Calculated properties

1. AgPdMn₂As₂ (space group P4̄m2): PBEsol (remark: not the ground state) volume 16.0 Å³/atom
2. CoNiGeSi (space group P21): PBE volume 11.9 Å³/atom
3. Ti₃Cr₃S (space group Cm): PET-OMat-S (machine-learned potential) volume 14.1 Å³/atom
4. Ge₂BiSbTeSe₄ (space group Cm): LDA volume 26.5 Å³/atom
5. ordered PbS₀.₇₅Se₀.₂₅ (space group Pmmm): PBEsol volume 26.4 Å³/atom
6. ordered Nb₀.₅Ta₀.₅ (space group Cmmm): PET-OMAD-S (machine-learned potential) volume 17.6 Å³/atom
7. ordered Mg₀.₅Zn₀.₅Se (space group R3̄m): MACE-MPA-0 (machine-learned potential) volume 20.0 Å³/atom
8. CoPdNi₄Si₁₂ (space group Cmmm): r2SCAN volume 13.3 Å³/atom